First-principles data

Task: estimate the r2SCAN+U result for Ca$_4$FeO$_5$ (space group Cm, #8).
Answer: largest atomic moment 3.34 μB, magnetisation 0.00 T and lead of parallel spins over the best other order -131.2 meV per magnetic atom

Q: What does r2SCAN give for ScW$_3$OsB$_5$ (space group Cmcm, #63)?
A: The largest atomic moment is 0.23 μB, the magnetisation is 0.04 T, the size of the spin polarisation at Fermi level is 7 % and the lead of parallel spins over the best other order is 1 meV per magnetic atom.

Q: What does r2SCAN give for Gd$_2$Ir$_2$CuSi$_3$ (space group Amm2, #38) (remark: the magnetic order is undecided)?
A: The largest atomic moment is 7.12 μB, the magnetisation is 0.00 T, the size of the spin polarisation at Fermi level is 0.0 % and the lead of parallel spins over the best other order is -3 meV per magnetic atom.

Task: estimate the r2SCAN result for LiLaCu$_2$O$_4$ (space group P4$_2$/mmc, #131).
Answer: largest atomic moment 0.55 μB, magnetisation 0.00 T and lead of parallel spins over the best other order -50 meV per magnetic atom

Task: estimate the r2SCAN+U result for Sr2TaVO6 (space group P4/mbm).
Answer: largest atomic moment 1.43 μB, magnetisation 0.00 T and lead of parallel spins over the best other order -81 meV per magnetic atom

Q: What does r2SCAN give for LuMn$_2$B$_2$ (space group I4/mmm, #139)?
A: The largest atomic moment is 2.67 μB, the magnetisation is 0.00 T, the size of the spin polarisation at Fermi level is 0.0 % and the lead of parallel spins over the best other order is -185 meV per magnetic atom.

Task: estimate the r2SCAN+U result for LiNiMn$_2$F$_7$ (space group P$\bar{1}$, #2).
Answer: largest atomic moment 4.17 μB, magnetisation 0.73 T and lead of parallel spins over the best other order -13 meV per magnetic atom

Task: estimate the r2SCAN result for Ni3MoTe4 (space group P-43m).
Answer: largest atomic moment 0.37 μB, magnetisation 0.10 T, size of the spin polarisation at Fermi level 66 % and lead of parallel spins over the best other order 23 meV per magnetic atom

Task: estimate the r2SCAN+U result for Mn3Fe2O8 (space group C2/m).
Answer: largest atomic moment 3.73 μB, magnetisation 0.08 T and lead of parallel spins over the best other order -156 meV per magnetic atom

Task: estimate the r2SCAN result for Na$_4$IrO$_4$ (space group I4/m, #87).
Answer: largest atomic moment 1.17 μB, magnetisation 0.00 T and lead of parallel spins over the best other order -9 meV per magnetic atom

Task: estimate the r2SCAN+rVV10 result for NiGa$_2$Se$_4$ (space group P$\bar{3}$m1, #164).
Answer: largest atomic moment 1.32 μB, magnetisation 0.00 T and lead of parallel spins over the best other order -61 meV per magnetic atom

Task: estimate the r2SCAN result for Mn$_3$As (space group Cmcm, #63).
Answer: largest atomic moment 4.00 μB, magnetisation 0.00 T and size of the spin polarisation at Fermi level 0.0 %